When Sc₂S in P6₃/mmc is calculated with PBEsol, the N(E) within ~0.2 eV of EF is 1.610 states/eV per atom. We ran vdW-DF2 on the (001) surface of BiSn₂Au₆ in C2/c (film 7.0 angstroms in thickness) and found that its N(E) within ~0.2 eV of EF is 0.375 states/eV per atom. When a (110)-oriented film of CaP₃ (about 11 Å thick, with antimony in place of the outermost phosphorus) is calculated with rMS-RPBEl, the N(E) within ~0.2 eV of EF is 0.472 states/eV per atom. We ran LDA on the (110) surface of CuMgCa in P2₁/c (film 8.3 angstroms in thickness) and found that its N(E) within ~0.2 eV of EF is 0.581 states/eV per atom. We ran PBEsol on the (101̄0) surface of Ag₃MgCa₂ in P3̄m1 (film 13.0 angstroms in thickness) (remark: doubtful) and found that its N(E) within ~0.2 eV of EF is 0.583 states/eV per atom. We ran HSE06 on the (100) surface of ZrCoCu2 in I4/mmm (7.2 Å film) and found that its N(E) within ~0.2 eV of EF is 0.421 states/eV per atom. When PdNiSn2 in P-3m1 is calculated with r2SCAN, the N(E) within ~0.2 eV of EF is 0.481 states/eV per atom and the Fermi velocity averaged over the Fermi surface is 7.646 10⁵ m/s. When the (110) surface of CuMoTi₂ in P4/mmm (film 4.5 angstroms in thickness) is calculated with LDA, the N(E) within ~0.2 eV of EF is 0.931 states/eV per atom. We ran PBEsol on the (001) surface of Nb6Mo5Ge in Immm (13.5 Å film) and found that its N(E) within ~0.2 eV of EF is 0.856 states/eV per atom. When In₃NiPd in P3̄m1 is calculated with HSE06, the N(E) within ~0.2 eV of EF is 0.258 states/eV per atom. We ran PBEsol on UHg2 in P6/mmm and found that its N(E) within ~0.2 eV of EF is 1.428 states/eV per atom, its Fermi velocity averaged over the Fermi surface is 1.939 10⁵ m/s, its spin polarization around the Fermi energy is 64.16 % and its maximum spin magnetic moment on a single atom is 2.598 μ_B. When the (010) surface of Ta3Nb2VC6 in C2/m (14.0 Å film) is calculated with BEEF-vdW, the N(E) within ~0.2 eV of EF is 0.480 states/eV per atom. We ran r2SCAN+D3(BJ) on the (10-10) surface of ZrTaCSn in P-3m1 (11.4 Å film) and found that its N(E) within ~0.2 eV of EF is 0.583 states/eV per atom. When Ga₄Rh₅Fe in P4/mmm is calculated with r2SCAN, the N(E) within ~0.2 eV of EF is 0.373 states/eV per atom, the spin polarization around the Fermi energy is -24.53 % and the maximum spin magnetic moment on a single atom is 3.419 μ_B. When the (010) surface of TiRu3Al2 in Cmmm (6.3 Å film) is calculated with r2SCAN+rVV10, the N(E) within ~0.2 eV of EF is 0.783 states/eV per atom. We ran r2SCAN on the (110) surface of In₂PdSc in C2/m (film 6.7 angstroms in thickness) (remark: doubtful) and found that its N(E) within ~0.2 eV of EF is 0.793 states/eV per atom. We ran SOGGA on the (101̄0) surface of GaCoY in P6̄2m (film 6.0 angstroms in thickness) and found that its N(E) within ~0.2 eV of EF is 0.712 states/eV per atom. When B2 AlY is calculated with LDA, the N(E) within ~0.2 eV of EF is 0.382 states/eV per atom and the Fermi velocity averaged over the Fermi surface is 5.369 10⁵ m/s. We ran LDA on the (010) surface of ZnZr₂Si in Amm2 (film 7.6 angstroms in thickness) and found that its N(E) within ~0.2 eV of EF is 0.894 states/eV per atom. When the (0001) surface of Pd₂Pt₇ in P3̄1m (film 13.5 angstroms in thickness) is calculated with r2SCAN, the N(E) within ~0.2 eV of EF is 1.970 states/eV per atom. We ran HSE06 on the (100) surface of PtCaGe in Imm2 (film 4.3 angstroms in thickness) and found that its N(E) within ~0.2 eV of EF is 0.271 states/eV per atom. We ran r2SCAN+D3(BJ) on the (100) surface of GaAg₂SrS₄ in I4̄2m (film 6.7 angstroms in thickness) and found that its N(E) within ~0.2 eV of EF is 0.553 states/eV per atom. When a (101̄0)-oriented film of GaRhLa (around 12 Å in thickness, indices relative to the ordered structure's axes, outermost La exchanged for Y) is calculated with PBEsol, the N(E) within ~0.2 eV of EF is 0.749 states/eV per atom. When the (100) surface of Al₂GaMn in I4/mmm (film 5.6 angstroms in thickness) is calculated with PBEsol, the N(E) within ~0.2 eV of EF is 0.586 states/eV per atom and the maximum spin magnetic moment on a single atom is 2.583 μ_B. When a two-dimensional (2D) nanosheet of NbZr₂Te₆ in C2/m (2-layer slab) is calculated with rVV10, the N(E) within ~0.2 eV of EF is 0.557 states/eV per atom. We ran HSE06 on the (112̄0) surface of Mo₂CSi in P6̄m2 (film 8.9 angstroms in thickness) and found that its N(E) within ~0.2 eV of EF is 0.338 states/eV per atom. We ran HSE06 on a (101) film of ScAgAs2 (about 11 Å thick (on the ordered crystal's own axes), with Pd for the outermost Ag) and found that its N(E) within ~0.2 eV of EF is 0.350 states/eV per atom. We ran PBEsol on AlAgPdHf in F4̄3m and found that its N(E) within ~0.2 eV of EF is 0.398 states/eV per atom, its Fermi velocity averaged over the Fermi surface is 5.208 10⁵ m/s, its G_VRH is 27.33 GPa, its Young's modulus (Voigt–Reuss–Hill average) is 77.38 GPa, its elastic stiffness coefficient c11 is 165.5 GPa and its elastic stiffness coefficient c12 is 147.2 GPa. When the (100) surface of CaFeO3 in Pnma (10.5 Å film) is calculated with PBEsol, the N(E) within ~0.2 eV of EF is 0.271 states/eV per atom, the spin polarization around the Fermi energy is -54.51 % and the maximum spin magnetic moment on a single atom is 2.523 μ_B. We ran r2SCAN on the (110) surface of W₃VTa₂ in P4/mmm (film 8.9 angstroms in thickness) and found that its N(E) within ~0.2 eV of EF is 0.865 states/eV per atom. When the (110) surface of AlNiRuNb in F4̄3m (film 10.7 angstroms in thickness) is calculated with HSE06, the N(E) within ~0.2 eV of EF is 0.580 states/eV per atom. We ran PBEsol+SOC on Ni₄Pt in I4/m and found that its N(E) within ~0.2 eV of EF is 1.578 states/eV per atom, its maximum spin magnetic moment on a single atom is 0.626 μ_B and its largest single-atom μ_orb (magnitude) is 0.106 μ_B.